DFT results

Calculations on BaCuPdSi (R3m, #160) with DFT (r2SCAN) yield a formation energy per atom of -0.51 eV atom⁻¹. With DFT (r2SCAN), we obtain for Be3MgO4 (Cm, #8) a formation energy per atom of -2.85 eV atom⁻¹. With hybrid DFT (HSE06), we obtain for InPt2Ti (Fm-3m, #225) (remark: doubtful: it includes the strain energy of another functional's geometry) a formation energy per atom of -0.82 eV atom⁻¹. With DFT (r2SCAN), we obtain for N6Nb5Ta (P-62m, #189) a formation energy per atom of -1.30 eV atom⁻¹. Calculations on Br4Cu2KLi (I222, #23) with vdW-DF3-opt2 yield a formation energy per atom of -1.14 eV atom⁻¹. With DFT (PBEsol), we obtain for Al4MoPt2Rh (P4mm, #99) a formation energy per atom of -0.73 eV atom⁻¹. Calculations on CsI2In (C2/c, #15) with rSCAN (remark: doubtful: it includes the strain energy of another functional's geometry) yield a formation energy per atom of -1.21 eV atom⁻¹. With mBEEF, we obtain for Ni5PTi (P4/mmm, #123) a formation energy per atom of -0.47 eV atom⁻¹. Calculations on BeCdP4Si2 (I-4, #82) with DFT-LDA (remark: doubtful: it includes the strain energy of another functional's geometry) yield a formation energy per atom of -0.26 eV atom⁻¹. Calculations on V3Zn (P4/mmm, #123) with DFT (r2SCAN) yield a formation energy per atom of -0.02 eV atom⁻¹. With hybrid DFT (HSE06), we obtain for AuMgTa2 (P4/mmm, #123) a formation energy per atom of 0.21 eV atom⁻¹. With vdW-DF3-opt1, we obtain for AgGa6Zn (P4/mmm, #123) (remark: doubtful: it includes the strain energy of another functional's geometry) a formation energy per atom of 0.05 eV atom⁻¹. With MACE-MPA-0 (machine-learned potential), we obtain for CaTiIr2 (P4/mmm) a formation energy per atom of -0.64 eV atom⁻¹. With rMS-RPBEl, we obtain for Ni2PtZn (I-4m2, #119) a formation energy per atom of -0.25 eV atom⁻¹. Calculations on NaBaLaBr6 (P3) with MACE-MPA-0 (machine-learned potential) yield a formation energy per atom of -2.15 eV atom⁻¹. Calculations on ordered Zr3In0.5Ga0.5 (Pm-3, #200) with DFT (r2SCAN) yield a formation energy per atom of -0.31 eV atom⁻¹. With hybrid DFT (HSE06), we obtain for BaRh2Sb2 (I4/mmm) a formation energy per atom of -0.85 eV atom⁻¹. Calculations on Ba4I2STe (P2/m, #10) with hybrid DFT (HSE06) yield a formation energy per atom of -1.87 eV atom⁻¹. With DFT (PBEsol), we obtain for Cd2HgZnTe4 (P3m1) a formation energy per atom of -0.31 eV atom⁻¹. With DFT (PBEsol), we obtain for Hg3Se3TeZn (R3m, #160) a formation energy per atom of -0.28 eV atom⁻¹. With PET-MAD-S 1.6 (machine-learned potential), we obtain for NTiZr2 (Immm, #71) a formation energy per atom of -1.01 eV atom⁻¹. Calculations on Al3As2BN2 (Cm, #8) with r2SCAN+D3(BJ) yield a formation energy per atom of -0.66 eV atom⁻¹. With PET-MAD-S 1.6 (machine-learned potential), we obtain for GePb5Te6 (C2/m, #12) a formation energy per atom of -0.42 eV atom⁻¹. With DFT (r2SCAN), we obtain for GaAl2As2P (I-4m2) a formation energy per atom of -0.60 eV atom⁻¹. With rVV10, we obtain for S2Sb2SnTe2 (R3m, #160) a formation energy per atom of -0.28 eV atom⁻¹. Calculations on Pt2S4Se4TiZr (C2/m, #12) with DFT-LDA yield a formation energy per atom of -0.83 eV atom⁻¹. With DFT (r2SCAN), we obtain for Ag4MgP2 (P42/mnm, #136) a formation energy per atom of -0.04 eV atom⁻¹. With hybrid DFT (HSE06), we obtain for Cu3WAs2 (P-4m2) a formation energy per atom of 0.08 eV atom⁻¹. With DFT (r2SCAN), we obtain for AsGaInN (Pmc21, #26) a formation energy per atom of -0.27 eV atom⁻¹. Calculations on Mg2OS (Pmmn, #59) with hybrid DFT (HSE06) yield a formation energy per atom of -2.13 eV atom⁻¹. Calculations on CoPdSc2 (P4/mmm, #123) with DFT (PBEsol) yield a formation energy per atom of -0.64 eV atom⁻¹. Calculations on AlBaGaO4 (P1, #1) with DFT (PBEsol) yield a formation energy per atom of -2.67 eV atom⁻¹.